Simulation summary

According to DFT-r2SCAN, intermetallic PdPt8 (I4/mmm, No. 139) has a ratio of the two largest principal plasma energies (smaller/larger) of 1, a solar absorptance of a flat surface of 20 %, a T_vis (daylight, 10 nm thick film) of 17 %, a plasmonic FOM (−Re ε/Im ε) at 633 nm of 1.03, a reflectivity at 633 nm of 78 % and a 633 nm reflectivity contrast between light polarizations of 0 points.
According to r²SCAN+rVV10, Cu3In2GaSe6 (copper indium gallium selenide) (C2, No. 5) has a ρ of 5.73 g cm⁻³, an E_hull (compound itself excluded from the hull) of 4 meV atom⁻¹ and a cohesive energy Ec of 3.62 eV per atom.
At the DFT-r2SCAN level, Y6In2N (Fm-3m) shows a ρ of 5.62 g cm⁻³, an E_hull (compound itself excluded from the hull) of 62 meV atom⁻¹, a cohesive energy Ec of 4.57 eV per atom and an electronic density of states at the Fermi level N(EF) of 0.81 per eV per atom.
According to DFT-r2SCAN, TiP-type ZrAs (P63/mmc) has an incompressibility of 126 GPa.